Computed values

The point defect Ir_Hf in monoclinic HfO2 (total spin moment of 1 μB in the -4 charge state and 0 μB in the -5 charge state, with a metastable structure in the -5 charge state) was studied in r²SCAN (remark: one charge is never the lowest (negative U); an unsure charge correction; the host also self-traps holes; such energies were too low in their lab check), where its photon energy of vertical emission on hole capture at charge -5, if radiative equals 3.16 eV.